Calculations on an O atom (bonded to 2 Si at 1.66 to 1.85 Å and 1 Ga at 1.93 Å; 4.0 Å from the defect's centre; 0.5 Å into the amorphous SiO2 from the interface) at an O vacancy (charge +2; 1.4 Å into the amorphous SiO2 from the interface) in a stack of GaN(1-100)–SiO2 interface structure with PBEsol ΔSCF on HSE06 geometries (remark: atoms' shifts narrowly missed their lab check; one small model of the interface) yield a final-state (screening) contribution to the O 1s binding energy shift relative to the same atom in the defect-free structure of -0.20 eV. Calculations on the antipolar Pbca phase of Hf0.5Zr0.5O2 with Mg substituted on 6.25% of the cation sites and 3.12% of the O sites vacant for charge compensation (epitaxial constraint: polar phase (001), biaxial strain -2%, orientation of lowest energy for this phase, 1 SQS, Hf15Zr15Mg2O62) with HSE06 on r²SCAN+rVV10 geometries (remark: not checked against measurements) yield a calculated electronic band gap (counting any defect levels) of 5.32 eV. Calculations on an O atom (neighbours Ga at 1.83 Å (which has 3 O), Zn at 1.99 Å (4 O), Zn at 2.20 Å (5 O), Zn at 2.21 Å (5 O); 2.95 Å from the defect) at an O vacancy with one H 3.4 Å away (charge 0; as H on metal; the missing O was bonded to 1 Ga and 3 Zn; the metals nearest to the vacant site are Ga at 1.6 Å, Zn at 1.9 Å, Zn at 2.4 Å, Zn at 2.5 Å and Zn at 3.3 Å) in a-Ga-Zn-O (cation ratio Ga:Zn = 1:5) with LAK on r²SCAN geometries (remark: a learned potential made the glass; the structure isn't a minimum in HSE06; this form is never the stable one in HSE06) yield a s-like net spin within the atom's PAW radius of 0.005 electrons and a p-projected spin density integrated over the atomic PAW sphere of 0.068 electrons. With r²SCAN+rVV10, we obtain for the band of the symmetric Si-C stretch of CH3 bonded to Si (one mode per cell) at the reacting site after the step O-H* + SiMe3(NMe2) → O-SiMe3* + HNMe2 on amorphous InGaZnO4 surface with 6.9 OH groups per nm² (computational cell 1.2 nm² in area) (remark: such values missed their lab check in r2SCAN+rVV10; one small patch, and a learned potential made the glass; the product may have lower forms) a harm. freq. of 632 cm⁻¹. Calculations on the etch step (*N)2SiF2 + HCl(g) → (*N)SiClF2 + *NH (HCl breaking the Si-N back bond; once the site has reacted with 1 HF) on β-Si3N4(10-10) with 4.5 NH2 and 4.5 NH per nm² (1.32 nm² cell) with rev-vdW-DF2//r²SCAN+rVV10 (remark: r2SCAN+rVV10 missed its lab check on barriers; a higher saddle may lie on the way; the saddle covers only a later part of the step; the saddle covers only part of the step) yield an Ea (reverse) of 1.37 eV. Calculations on B on Si's site next to N on O's site in alpha-quartz SiO2 (P3221) (in its lowest form at each charge) with r2SCAN meta-GGA (remark: the spin is unsure; the supercell may bias an open shell's anisotropy; not checked against measurements) yield a P_min (q = 0), lowest principal value of the elastic dipole tensor Pij (P > 0 for expansion) of -2.8 eV, a middle principal value of the elastic dipole tensor Pij at q = 0 (positive = expands the crystal) of -2.6 eV and a maximum eigenvalue of the elastic dipole tensor Pij for q = 0 (positive = expansive) of 0.0 eV. Calculations on a H–vacancy defect pair (H_i–V_O) in cubic Y2O3 (No. 206) (charge state +1, C1 symmetry) with r2SCAN meta-GGA (remark: the H fills the vacancy) yield an interatomic distance d_H–Y from the defect H, averaged over 3 adjacent Y atoms of 2.372 Å and a net μ_spin of 0 μ_B. With r²SCAN with HSE06 band edges + a polaron self-interaction correction, we obtain for Zr replacing Al in ordered In0.25Al0.75As (No. 215) (ordered alloy) (remark: such peaks were too low in GaN; this method missed its lab check on levels) a PL peak position for radiative hole capture by the 0 charge state of 1.25 eV. With rev-vdW-DF2, we obtain for NiN adsorbed on Al-terminated NiAl(100) (remark: this method missed its lab check) a formation energy (reference species: Ni(s), NH3(g), H2(g)) of 0.12 eV. Calculations on an ordered monolayer of the carboxylic acid C12H25NO2 (R-COOH → RCOO* + ½ H2, R = 11-aminoundecyl) on clean Au(111) (molecules packed at 3.92 per nm², 2 to a cell) with BEEF-vdW on rev-vdW-DF2 geometries (remark: this kind of calculation missed its lab check; such changes were mostly too negative; without the herringbone reconstruction) yield a WF shift vs. uncoated substrate of -0.18 eV. With rev-vdW-DF2, we obtain for an ordered monolayer of the thiol C7H8S (R-SH → RS* + ½ H2, R = benzyl) on clean Ta(110) (molecules packed at 5.21 per nm², 2 to a cell) (remark: not checked against measurements) a grafting energy per molecule from the vapour onto the ungrafted surface (favourable when negative) of -2.83 eV, an areal reaction energy ΔE/A (uncoated surface and gas as reference, ΔE < 0 favorable) of -14.8 eV/nm² and a substrate workfunction (WF) before SAM deposition of 5.01 eV. Calculations on the product complex of the gas-phase ligand exchange PtH2F4 + BH3 → PtH3F3 + BH2F (singlet) with r²SCAN-D4//ωB97X-D3(BJ) (remark: not checked against measurements; strong spin-orbit coupling is left out) yield a ΔH_298 with respect to the isolated reactants of -255.8 kJ/mol. With DFT (PBEsol), we obtain for the band of the skeletal bend at N bonded to two C, Ga and Hf (mixed with the skeletal bend at Ga bonded to four N; one mode per cell) at the reacting site after the step Hf(NMe2)4 → Hf(NMe2)3* + NMe2* on bare GaN(10-10) (computational cell 1.0 nm² in area) (remark: the product may have lower forms) a harm. freq. of 457 cm⁻¹. Calculations on the aqueous species In(C6H18N4)(H2O)2³⁺ (distorted octahedral, singlet, ligand bound by 4 amine N; ligand, in any protonation state: triethylenetetramine) with B3LYP-D4/C-PCM with no outer waters yield a shortest In–N(amine) bond length of 2.247 Å, a longest In–amine N bond length of 2.304 Å and a bond length R(In–OH₂) of 2.287 Å. With ωB97M-V/SMD//B3LYP-D4, we obtain for the aqueous cleavage of the Ge-O bond of Ge(OH)3-OSiH3 (a cluster model of SiGe's oxide) by acid hydrolysis with H3O⁺ (2 further explicit waters, etchant at 1 mol/L, associative path) (remark: this method missed its lab check; probably too high, as the hydronium must stay beside the bond) a gas-phase electronic contribution to ΔG‡ at 25 °C of -66.2 kJ/mol, a continuum solvation correction ΔΔG_solv to the free-energy barrier at 25 °C of 58.2 kJ/mol, a zero-point energy contribution to the Gibbs free energy of activation at 25 °C of 6.7 kJ/mol, a thermal enthalpy term in the activation free energy at 25 °C of -3.3 kJ/mol and an entropy term (-TΔS) of the free energy barrier at 25 °C of 60.2 kJ/mol. With r²SCAN+rVV10, we obtain for the etch step *ZrBr + HBr(g) → *ZrBr-Br + H (on 1 O), where Br is shared with Zr (HBr splitting its H-Br bond; once the site has reacted with 1 HBr) on clean (001) face of ZrO2 in the monoclinic phase (simulation box with 1.07 nm² in-plane area) (remark: the saddle may be that of another motion; the surface is metastable, as it has a lower form) a Zr-Br distance at the transition state (a bond that the reaction forms) of 4.26 Å, a scissile Br–H bond length in the transition structure of 1.43 Å and a lower bound for the imaginary wavenumber at the transition state of 211 cm⁻¹. Calculations on a vacancy of Sc in cubic Sc2O3 (Ia-3) (on the Sc site with 6 O neighbours at a mean 2.12 Å, net spin 0 μB at charge +1 and 1 μB at charge 0) with r²SCAN + one-dimensional multiphonon theory with HSE06 coupling (remark: the spin is unsure; may be a broken-symmetry spin state; from an extrapolated curve; such values missed their lab check badly, and real capture can be far faster) yield a direct nonradiative multiphonon hole capture cross section at T = 300 K, initial charge state 0 of 1.9e-15 cm². Calculations on (001)-oriented polar orthorhombic HfO2 (space group Pca2_1) between short-circuited (0001)-oriented hafnium electrodes (8-cation-plane film, Hf (hcp) strained to match, abrupt contacts, single-domain state, P vs. cubic fluorite) with TASK on r²SCAN+rVV10 geometries (remark: not checked against measurements; the electrode is strained by up to 5.6%) yield an out-of-plane internal field E_int in the film (positive if parallel to the polarization) of 3.6 MV/cm. Calculations on (CH3)2NNH2 on ethylbenzene-modified Mo(110) (1.7 ethylbenzene molecules nm⁻²) (1.75 nm² cell, PhEt: ethylbenzene) with RPBE//rev-vdW-DF2 (remark: the same calculation in rev-vdW-DF2 missed its lab check on clean surfaces; the search may have missed a lower arrangement of the layer) yield an adsorption energy (negative values indicate binding) of 0.12 eV. Calculations on N_O near the Al2O3/GaN(0001) interface (1.8 Å into the amorphous Al2O3 from interface 2, the N face, (000-1), of GaN against Al2O3, at a site bonded to 3 Al, Fermi level at the VBM of GaN, against N2 molecules and O2 molecules) with HSE06 hybrid DFT (remark: one site in one model; the defect moves or rebonds away from this site; not checked against measurements) yield a defect formation energy in charge state -1 of 6.32 eV. Calculations on the reaction Ru(EtCp)2* → Ru(cyclo[C(CH2CH3)CCHCHCH])(EtCp)* + H* on Ru(10-15) precovered with 1.2 (EtCp) per nm² (slab area 1.69 × 10⁻¹⁴ cm² per cell) with optB88-vdW//rev-vdW-DF2 (remark: the same calculation in rev-vdW-DF2 missed its lab check on clean surfaces' barriers; an adsorbate's ring lies on the surface, and has nearly left its metal; an adsorbed state may be short-lived) yield a reaction barrier measured from the adsorbed reactant of 0.61 eV. Calculations on the reaction CH4* → CH3* + H* on Ni-terminated δ-Ni2Si(100) (axes b < a < c) precovered with 7.6 CH3 per nm² (slab area 1.05 × 10⁻¹⁴ cm² per cell) with r²SCAN+rVV10//rev-vdW-DF2 (remark: the same calculation in rev-vdW-DF2 missed its lab check on clean surfaces' barriers; the layer rearranges into a higher form than its reference, and a lower one may exist; the search may have missed a lower arrangement of the layer) yield a reaction barrier measured from the adsorbed reactant of 1.77 eV, a reverse reaction barrier with respect to separately adsorbed products of 0.29 eV, a transition-state level on the energy profile, with the gas-phase reactant as zero of 1.64 eV and a TS energy shift, covered minus clean surface, gas-referenced of 1.14 eV. With LAK on r²SCAN geometries, we obtain for an O atom (bonded to 2 Ga and 1 Zn at 1.85 to 2.00 Å) in amorphous In-Ga-Zn oxide (In:Ga:Zn = 1:3:2) (defect-free, quenched sample 8) (remark: such values missed their lab check; a learned potential made the glass) a ¹⁷O quadrupole coupling constant (C_Q) of 4.63 MHz. With HSE06-D3(BJ)//r²SCAN+rVV10, we obtain for the etch step (*Ge)3GeCl + F(g) → (*Ge)2GeClF + *Ge• (F• breaking the Ge-Ge back bond) on chlorine-terminated germanium (111) with one Ge-Cl bond per top-layer atom (simulation box with 1.25 nm² in-plane area) (remark: its electronic state is in doubt; its k-points omit Γ, so the gap may be too wide) a calculated post-step slab gap (thin slab, incl. surface states, free of gaseous products) of 0.53 eV, a slab HOMO energy vs. vacuum after reaction, with any gas-phase product removed of -6.38 eV and a vacuum-referenced energy of the slab's lowest unoccupied state after reaction and desorption of any volatile product of -5.85 eV. Calculations on a Ga atom (bonded to 5 O at 1.83 to 2.03 Å) in a-Ga-Zn-O (cation ratio Ga:Zn = 5:1) (no defects, quench #5) with LAK on r²SCAN geometries (remark: such values missed their lab check; a learned potential made the glass) yield a ⁷¹Ga QCC (C_Q) of 18.0 MHz. With r2SCAN meta-GGA, we obtain for a Ga atom (bonded to 4 O and 1 H; to 4 O without the defect; 1.78 Å from the defect) at an O vacancy holding two H (charge +2; as one H on metal and a hydroxyl; the missing O was bonded to 1 In, 1 Ga and 1 Zn; nearest metals Zn at 1.9 Å, Ga at 1.9 Å, In at 2.3 Å, Ga at 3.3 Å and In at 3.7 Å) in amorphous In-Ga-Zn-O (In:Ga:Zn = 3:2:1) (remark: not checked against measurements; a learned potential made the glass; without the cell's charged background, about 0.2 eV higher per unit of positive charge; with the core hole its sign may differ) an initial-state Ga 1s core-level binding energy shift relative to the Ga average in the defect-free film of 0.67 eV and an initial-state chemical shift of the Ga 1s XPS binding energy from the same atom's defect-free value of 0.82 eV. With LAK with a full core hole on r²SCAN geometries, we obtain for an O atom (neighbours Ga at 1.83 Å (which has 4 O), In at 2.07 Å (5 O), In at 2.18 Å (6 O)) in amorphous In-Ga-Zn-O (In:Ga:Zn = 5:1:3) (melt-quench model no. 5, without defects, 1 eV smearing, energy calibration from the experimental ZnO peak position) (remark: not checked against measurements; a learned potential made the glass) an O K-edge absorption cross section at the 1st of 2 peaks of 1.14 Mb and a σ_peak (O K-edge, 2nd of 2 peaks) of 0.99 Mb. With HSE06 hybrid DFT, we obtain for interstitial C near the interface of SiO2 on 4H-SiC(1-100) (0.6 Å into the amorphous SiO2 from interface 2, bonded to 1 C + 1 O at charge +2, bonded to 1 C + 2 Si at charge -2) (remark: one site in one model; this method missed its lab check) a vertical (0 → -1) level relative to the valence band maximum of 4H-SiC of 3.63 eV, a relaxation energy after the vertical transition from charge 0 to -1 of 0.69 eV, a vertical (-1 → 0) level relative to the valence band maximum of 4H-SiC of 1.93 eV, a relaxation energy after the vertical transition from charge -1 to 0 of 1.00 eV and a total mass-weighted displacement, 0/-1 of 2.9 amu^½ Å. With HSE06 on r²SCAN geometries, we obtain for a Zn atom (bonded to 4 O; 2.56 Å from the defect) at an O vacancy (charge +2; the missing O was bonded to 1 Ga and 2 Zn; nearest metals Zn at 1.9 Å, Ga at 2.2 Å, Zn at 2.6 Å, Ga at 3.2 Å and Ga at 3.9 Å) in a-Ga-Zn-O (cation ratio Ga:Zn = 1:2) (remark: such values missed their lab check; a learned potential made the glass; includes a lasting rearrangement of the glass) a C_Q(⁶⁷Zn) of -30.5 MHz. With r²SCAN+rVV10, we obtain for Co_2 cluster on monolayer MoTe2 (energetically preferred flat adsorption geometry) (remark: the flat form isn't level) a closest Co···Co contact within the cluster of 2.34 Å, a distance to the nearest surface Te atom of 2.35 Å, a total Bader charge of the cluster of 0.21 e, a cluster net spin magnetic moment from Hirshfeld analysis of 1.4 μ_B and a cluster/support interaction energy with the isolated cluster kept at its adsorbed geometry (positive for attraction) of 2.39 eV. With r²SCAN ΔSCF on r²SCAN+rVV10 geometries, we obtain for an Al atom (bonded to 3 O and Al of the surface) of the adsorbed product of the step O-H* + (O)2AlEt* → (O)3Al* + C2H6 (earlier: AlEt3 monomer binds at O-H and loses Et as C2H6, then the grafted group loses Et as C2H6 to another O-H) on hydroxylated α-Al2O3(0001), with 15.3 bridging OH per nm² (coverage 0.73 per nm²) (remark: not checked against measurements; the product may have lower forms) an Al 2p3/2 core-level shift relative to Al bonded to 3 C in gas-phase AlEt3 of -1.47 eV, an initial-state part of the Al 2p3/2 shift (relative to Al bonded to 3 C in gaseous AlEt3) of -0.75 eV and a final-state (screening) part of the Al 2p3/2 shift (relative to Al bonded to 3 C in gaseous AlEt3) of -0.72 eV. With PBE0-D3(BJ)/SMD//B3LYP-D4, we obtain for water attack on cluster-modeled SiO2 (Si(OH)3-OSi(OH)3) with Si-O bond rupture in aqueous solution (+6 explicit H2O, pure H2O, associative) (remark: this method missed its lab check) a largest free energy barrier at 25 °C measured from the reactants or any preceding minimum of 80.3 kJ/mol and a log10 of the Eyring rate constant per bond (s⁻¹) in pure water at 25 °C of -1.3.